Computed values

At the transition-state theory on r²SCAN+rVV10 (no better than guessing on published processes) level, the initial uptake of MoCl5 after the inhibitor p-toluidine (100 Pa; a layer with a one-molecule gap in each cell wherever it stays) on bare W(110) vs. amorphous Si3N4 (4.3 nm⁻² NH2, 4.3 nm⁻² NH) (precursor pressure at the surface 10 Pa) (remark: this method missed its lab check on sticking probabilities; first steps on ideal surfaces, not a film's selectivity; one patch of a glass that a learned potential made; the slab has a lower form; this approach missed its lab check on selectivity; uptake on Si3N4 may be too high; uptake on W(110) may be too high) shows a log10 of the uptake rate on W(110) over that on Si3N4 (250 °C) of 0.0, a log10 of the uptake rate on W(110) over that on Si3N4 (400 °C) of 0.1 and a log10 of the uptake rate on W(110) over that on Si3N4 (550 °C) of 0.5.